First-principles data

Ru$_2$SnSeS$_2$ [#7] by SevenNet-0+D3(BJ) (machine-learned potential) => energy of formation -0.6 eV per atom
NaMgHCl$_2$ [#10] by SevenNet-0+D3(BJ) (machine-learned potential) => energy of formation -1.4 eV per atom
HgGeSeTe [P4/mmm] by DFT (r2SCAN) (remark: doubtful: it includes the strain energy of another functional's geometry) => energy of formation 0.0 eV per atom
CoB [Pnma] by PET-OMat-S (machine-learned potential) => energy of formation -0.4 eV per atom
Ru$_7$Fe$_5$B$_3$ [#10] by DFT-PBE => energy of formation 0.0 eV per atom
BaCdF$_4$ [#123] by DFT-PBE => energy of formation -3.0 eV per atom
ordered In₀.₂₅Ga₀.₂₅Al₀.₅Sb [Pmm2] by DFT (LDA) => energy of formation -0.2 eV per atom
NaSrTa$_2$O$_6$ [#65] by DFT-PBE (remark: doubtful: it includes the strain energy of another functional's geometry) => energy of formation -2.9 eV per atom
SnSbBr [#156] by DFT (LDA) (remark: doubtful: it includes the strain energy of another functional's geometry) => energy of formation -0.2 eV per atom
SrTaP$_2$Cl [#46] by PET-OMAD-S (machine-learned potential) => energy of formation -1.0 eV per atom
ordered Sn$_{2.5}$Ge$_{0.5}$C$_2$ [#160] by DFT-PBEsol => energy of formation 0.8 eV per atom
VO$_2$ (vanadium(IV) oxide) [#139], spins ferromagnetic by TPSS (remark: doubtful: it includes the strain energy of another functional's geometry) => energy of formation -2.3 eV per atom [observed: V2O4 (α, P21/c): formation enthalpy -341.1 kcal/mol (298 K)]
MgSiN$_2$ (magnesium silicon nitride) [#156] by DFT (LDA) => energy of formation -1.3 eV per atom
B$_2$NAs [#187] by rVV10 => energy of formation 0.7 eV per atom
HfTi$_6$C$_2$N$_5$ [#160] by DFT-PBEsol => energy of formation -1.7 eV per atom
ordered Sn$_{0.2}$Ge$_{0.1}$Si$_{0.7}$ [#44] by PET-MAD-S 1.6 (machine-learned potential) => energy of formation 0.1 eV per atom
Ge$_5$Si$_7$ [#25] by DFT (r2SCAN) (remark: doubtful: it includes the strain energy of another functional's geometry) => energy of formation 0.0 eV per atom
PbGeO$_4$ [#31] by SevenNet-0+D3(BJ) (machine-learned potential) => energy of formation -1.3 eV per atom
VOF (vanadium(III) oxyfluoride) [#14] by DFT-PBEsol (remark: doubtful: it includes the strain energy of another functional's geometry) => energy of formation -2.4 eV per atom
PtPd$_3$Ge$_2$Si$_2$ [#6] by DFT (r2SCAN) (remark: doubtful: it includes the strain energy of another functional's geometry) => energy of formation -0.5 eV per atom
AuCuSn2 [Pnnm] by DFT-PBEsol => energy of formation -0.1 eV per atom
LiNaTa$_2$O$_6$ [#123] by DFT-PBEsol => energy of formation -2.6 eV per atom
HfGeO$_4$ (hafnium germanate) [#119] by DFT-PBE => energy of formation -2.4 eV per atom
TaNbAsP [#8] by PET-OMAD-S (machine-learned potential) => energy of formation -0.9 eV per atom
Heusler MnAu$_2$Al by DFT-PBE => energy of formation -0.3 eV per atom
zinc-blende ZnO by DFT (r2SCAN) => energy of formation -1.7 eV per atom [observed: ZnO (zincite, P63mc): formation enthalpy -83.7 kcal/mol (298 K)]
PbHgSeTe [#186] by DFT (LDA) (remark: doubtful: it includes the strain energy of another functional's geometry) => energy of formation -0.1 eV per atom
AuCu$_7$O$_4$ [#10] by WC => energy of formation -0.3 eV per atom
K$_2$ZnZrS$_4$ [#216] by DFT-PBE => energy of formation -1.0 eV per atom
La$_5$Si$_3$ [#193] by DFT-PBE (remark: doubtful: it includes the strain energy of another functional's geometry) => energy of formation -0.5 eV per atom
4H-carborundum, started as P63mc (form 2) by RPBE (remark: doubtful: it includes the strain energy of another functional's geometry) => energy of formation -0.2 eV per atom [observed: formation enthalpy -66.6 kJ/mol (4H)]
SnHgSeTe [#123] by DFT-PBE (remark: doubtful: it includes the strain energy of another functional's geometry) => energy of formation -0.2 eV per atom